1. LuTi3C3 (space group Cc): SevenNet-l3i5 (machine-learned potential) G_H 74.63 GPa, aggregate Young's modulus Y (VRH) 194.6 GPa, VRH Poisson's ratio 0.304, polycrystalline longitudinal sound velocity 6.314 km/s, transverse acoustic velocity v_T in polycrystalline form 3.350 km/s, Debye temperature from elastic constants 478.4 K
2. Pt3IrW4 (space group Fmm2, No. 42): PET-OMat-S (machine-learned potential) G_H 154.8 GPa, aggregate Young's modulus Y (VRH) 394.5 GPa, VRH Poisson's ratio 0.275, polycrystalline longitudinal sound velocity 4.949 km/s, transverse acoustic velocity v_T in polycrystalline form 2.759 km/s, Debye temperature from elastic constants 367.2 K